Calculated properties

crystal; symmetry; theory; result; measured
full-Heusler Pd₂SbY; -; r2SCAN meta-GGA; "crystal density 9.05 g/cm3; formation energy with respect to competing phases 120 meV/atom; atomisation energy per atom 4.61 eV per atom; density of states at the Fermi energy 0.29 per eV per atom"; -
As2TeS2; P21/c; r2SCAN+rVV10; "crystal density 4.38 g/cm3; formation energy with respect to competing phases 9 meV/atom; atomisation energy per atom 3.08 eV per atom"; -
GaLiMg₄O₆; Cmmm; r2SCAN+rVV10; "crystal density 4.16 g/cm3; atomisation energy per atom 5.13 eV per atom"; -
elemental rhodium; P6₃/mmc; r2SCAN meta-GGA; "crystal density 12.44 g/cm3; formation energy with respect to competing phases 22 meV/atom; atomisation energy per atom 5.42 eV per atom; density of states at the Fermi energy 1.33 per eV per atom"; Rh (Fm-3m): density 12.428 g/cm³ (initial density of shock samples), cohesive energy 133.1 kcal/mol (sublimation enthalpy at 298 K)
SbO(AsO4); P212121; r2SCAN+D4; "crystal density 4.67 g/cm3; formation energy with respect to competing phases -61 meV/atom"; -
Bi₅Nb₃O₁₆; P2; r2SCAN meta-GGA; "crystal density 7.71 g/cm3; formation energy with respect to competing phases 7 meV/atom; atomisation energy per atom 5.17 eV per atom"; -
S₂₇V₁₃; P2₁; r2SCAN+rVV10; "crystal density 3.39 g/cm3; formation energy with respect to competing phases 37 meV/atom; atomisation energy per atom 4.68 eV per atom; density of states at the Fermi energy 0.18 per eV per atom"; -
NNdO₂Ti; P2₁2₁2₁; HSE06+D3; "crystal density 6.80 g/cm3; formation energy with respect to competing phases 4 meV/atom"; -